| formula | case | functional | remark | result |
|---|---|---|---|---|
| perovskite CaTiO3 with 4 Na for Ca and 4 Nb for Ti in 8 formula units | one quasi-random cell, stress-free, space group P1, pseudocubic axes a ≤ b ≤ c | PBEsol on r2SCAN+rVV10 geometries | not checked against measurements | mean Born effective charge of Ca along a 2.40 e; mean Born effective charge of Ca along b 2.44 e; mean Born effective charge of Ca along c 2.42 e; mean Born effective charge of Na along a 1.10 e; mean Born effective charge of Na along b 1.09 e; mean Born effective charge of Na along c 1.11 e |
| Sr4Ti3O10:Ca (Ruddlesden-Popper structure, 2 Ca in place of Sr per 2 f.u.) | lowest arrangement found, stress-free, space group Pc, the ideal Ruddlesden-Popper cell's axes a ≤ b | PBEsol on r2SCAN+rVV10 geometries | not checked against measurements; the Ruddlesden-Popper cell can't hold tilts that may lower it | mean Born effective charge of Ca along a 2.33 e; mean Born effective charge of Ca along b 2.33 e; mean Born effective charge of Ca along c 3.07 e; mean Born effective charge of Sr along a 2.49 e; mean Born effective charge of Sr along b 2.49 e; mean Born effective charge of Sr along c 2.51 e |